Computed values

We ran r2SCAN+D3(BJ)-ATM on Hf3TiCN3 (Amm2) and found that its volume is 11.3 A^3/atom.